First-principles data

Compound  Symmetry  System  Functional  Remark  Result
hydrogenated a-C containing 36 atom % H (C96H54 supercell)  -  one He atom, at one cell's lowest site, centred 2.37 Å from the nearest atom of the undisturbed glass, closest contact He to H 2.40 Å, at rest  r²SCAN+rVV10  the glass is a bond-switching model  QTAIM charge of He -0.02 e; max. glass-atom displacement 0.03 Å; E_strain (glass) 0.00 eV
C (carbon)  No. 227  cleavage fracture along a (111) sheet of H_i defects, 18.24 H per nm² or 1 per primitive cell of the plane, neutral cell, cut between atomic planes 1.54 Å apart  DFT (r2SCAN)  the electronic state may change as the cut opens; the guests by themselves already part the crystal  decohesion energy without relaxation at a separation of 0.25 Å beyond the equilibrium interplanar spacing 0.004 J m-2; decohesion energy without relaxation at a separation of 0.45 Å beyond the equilibrium interplanar spacing 0.016 J m-2; decohesion energy without relaxation at a separation of 0.65 Å beyond the equilibrium interplanar spacing 0.030 J m-2; decohesion energy without relaxation at a separation of 0.9 Å beyond the equilibrium interplanar spacing 0.047 J m-2; decohesion energy without relaxation at a separation of 1.4 Å beyond the equilibrium interplanar spacing 0.074 J m-2; decohesion energy without relaxation at a separation of 2.2 Å beyond the equilibrium interplanar spacing 0.099 J m-2
Rh(CH3CH(CH2)CH3)F adsorbed on Al/Rh-terminated RhAl(110)  -  -  rev-vdW-DF2  -  net Bader charge of the adsorbate -1.40 e; adsorption-induced work function shift Δφ for a surface area of 1.01 nm² per adsorbate -0.55 eV; harmonic ν_max of the adsorbate 2997 cm^-1
Ba⁺ + F⁻ ion-pair channel in gas-phase electron–BaF collisions  -  -  r²SCAN-D4//ωB97X-D3(BJ)  not checked against measurements  reaction threshold energy from thermochemistry at 0 K 7.99 eV
the aqueous cleavage of the Si-N bond of Si(NH2)-NH at a corner of the cage Si4(NH)6, whose other corners bear H (a cluster model of silicon nitride) by OH⁻  -  3 further explicit waters, etchant at 1 mol/L, associative path  LC-ωPBE-D3(BJ)/SMD//B3LYP-D4  this method missed its lab check; the change with temperature is unreliable; ωB97M-V's Si-N barriers are far below those from measured etch rates  per-bond log10 TST rate (rate in s⁻¹) for 1 M etchant at T = 80 °C 3.0
OCH3-functionalized (101) face of α-cristobalite SiO2 (4.9 groups/nm²)  -  band of the Si-O stretch of O bonded to C and Si (mixed with the motion of the slab's own bonds; O-C stretch of CH3 bonded to O; 8 modes per cell), 1.6 nm² cell  rev-vdW-DF2  -  average interatomic distance in the bonds that stretch 1.632 Å
GaN (gallium mononitride)  -  As–H defect pair (As_N–H_i), charge +1, Cs symmetry, local vibrational mode: the 3rd highest of 4, a bend or wag of H across its bond to N  DFT (r2SCAN)  -  proportion of the vibrational mode's kinetic energy localised on the hydrogen of the defect 0.89; angle between the c axis and the displacement of the defect H atom 90 °
Cu(H2O)4+ + NCS- = Cu(NCS)(H2O)3 + H2O (aqueous)  -  ligand, in any protonation state: thiocyanate  ωB97M-V/SMD//B3LYP-D4 with no outer waters  this method missed its lab check; the method's mean absolute error on like measurements is 8.1 log units  log stability constant (log₁₀ K) at 25 °C 8.0; ΔG°_rxn(25 °C) -45.8 kJ/mol
beta-trisilicon tetranitride  No. 176  As dopant on a N site (As_N), charge +2, on the N site with 3 Si at 1.73 Å  DFT (r2SCAN)  such values missed their lab check; the frozen core may make Si's shifts 10 to 20% too large  initial-state Si 2p core-level binding-energy shift relative to the perfect crystal, averaged over 3 atoms 2.2 Å from the defect center 1.04 eV; initial-state Si 2p core-level binding-energy shift relative to the perfect crystal, averaged over 3 atoms 3.1 Å from the defect center 1.51 eV
Mo(110), with half a layer of O in threefold hollows (2×1)  -  C atom (bonded to H, O and 2 C) of intact adsorbed iPrOH, coverage 0.89 per nm²  PBEsol ΔSCF on r²SCAN+rVV10 geometries  not checked against measurements  core-level C 1s binding-energy shift (relative to C bonded to H, O and 2 C in gaseous iPrOH, after adding the adsorbate-free surface's work function) -0.39 eV
wurtzite Al0.75Sc0.25N doped with 16.7% Ga on the cation sites  -  (0001) film at -1% biaxial strain, one quasi-random Al28Sc12Ga8N48 cell, single domain  DFT (LDA)  not checked against measurements  C11 331 GPa; C12 161 GPa; C13 136 GPa; C33 274 GPa; C44 90 GPa
Ru(0001) with an adatom  -  reaction Ru* + 2 HCl(g) + PMe3(g) → RuCl2(PMe3)(g) + H2(g) at the added Ru atom (originally bonded to 3 Ru), 1.57 nm² cell  rev-vdW-DF2//r²SCAN+rVV10  not checked against measurements; another spin state is close in energy; its electronic state is in doubt  overall reaction energy per removed atom -0.46 eV
gaseous MoOCl(NEtMe)⁺  -  cation of: chloro(ethylmethylamido)oxomolybdenum  ωB97M-V//ωB97X-D3(BJ)  -  spin multiplicity of the lowest electronic state 2
clean Cu(111)  -  reaction HfCp(NMe2)3 → C11H22HfN3* + H* (by C-H scission; HfCp(NMe2)3 = (cyclopentadienyl)tris(dimethylamido)hafnium) at a full inhibitor layer of CF3COOH (bound by CF3COOH → C2O2F3* + ½ H2; 6.1 per nm²), 1.48 nm² cell  r²SCAN+rVV10  not checked against measurements; a higher saddle may lie on the way; a surface atom is drawn up, over an unknown barrier; an unconfirmed saddle; the inhibitors move aside, over an unknown barrier  transition-state energy relative to the separated reactants 1.92 eV; ΔETS, inhibited minus uninhibited surface, each at its best site 2.56 eV
a shorted capacitor of polar (Pca21) HfO2 (001) between Nb-ended NbN(111) electrodes  -  8 cation planes thick, rock-salt NbN strained to fit the film, abrupt single-domain model, polarization counted from cubic fluorite  PBEsol on r²SCAN+rVV10 geometries  the same calculation in HSE06 missed its lab check  electron Schottky barrier height with polarization pointing away from the interface 1.18 eV; electron Schottky barrier height with polarization pointing toward the interface 1.78 eV; hole Schottky barrier height with polarization pointing away from the interface 3.25 eV; hole barrier height for polarization directed toward the interface 2.65 eV
α-Al2O3(0001) (hydroxylated, bridging OH: 15.3 nm⁻²)  -  band of the Al-O stretch of OH bonded to two Al (one mode per cell) at the reacting site after the step O-H* + MoCl5 → O-MoCl4* + HCl, 1.4 nm² cell  rev-vdW-DF2  not checked against measurements; the product may have lower forms; less sure, as it couples to atoms that were held  surface-normal component of the infrared intensity per cell 0.3 km/mol